First-principles data

SrZn7O8 [P3m1, no. 156] by MACE-MPA-0+D3(BJ) (machine-learned potential) (remark: without LO-TO splitting) => highest zone-center phonon frequency 528 cm-1
MnAl6Ga2 [P-62m, no. 189] by MACE-MPA-0 (machine-learned potential) (remark: without LO-TO splitting) => highest zone-center phonon frequency 298 cm-1